First-principles data

Mn2FeOsSi8 [I4/mmm] by optB86b-vdW+SOC (remark: doubtful: it includes the strain energy of another functional's geometry) => mixing energy relative to MnFeSi4 and MnOsSi4 in the P4/mmm structure 7.589 meV/atom